Calculations on a C atom (in C11H13Hf; bonded to 3 H and Hf) of reacted HfCp2Me2 (split into C11H13Hf (on O) and CH3 (on Si)) on dried amorphous SiO2, with strained, exposed Si and 1.4 free OH per nm² (coverage 0.69 per nm²) with PBEsol ΔSCF on r²SCAN+rVV10 geometries (remark: its lab check passed, but had no case like this; one small patch, and a learned potential made the glass; the surface is metastable, as it has a lower form; other products may be lower) yield a core-level C 1s binding energy (from the vacuum level of the adsorbate-free surface, calibrated to one measured line) of 288.66 eV.
Calculations on a C atom (bonded to H and 2 C) of intact adsorbed Pt(MeCp)Me3 on O(2×2)/Ru(0001) surface with hcp-site O at 1/4 ML coverage (coverage 0.99 per nm²) with r²SCAN ΔSCF on r²SCAN+rVV10 geometries (remark: its lab check passed, but had no case like this; partly dissociated, with a bond stretched by over 18%) yield a core-level C 1s binding energy (from the Fermi level, calibrated to one measured line) of 283.30 eV.